First-principles data

Compound  Space group  Case  Theory  ΔE vs. the undeformed cell [meV per atom]  Average in-plane stress (tensile positive) [GPa]
tetragonal ordered Rb2S0.5Se0.5  #123  +1% biaxial strain parallel to (001), zero out-of-plane strain  DFT (PBEsol)  0.857  0.375